First-principles data

V-Cu-Al compound VCuAl (space group P4/nmm), (001) slab, 8.4 Å thick layer by SCAN+rVV10 (remark: doubtful: it includes the strain energy of another functional's geometry) → E_surf 1.99 J m-2
Sc4GeTe4(110) surface (space group C2/m), 11.3 Å thick layer by r2SCAN → E_surf 1.01 J m-2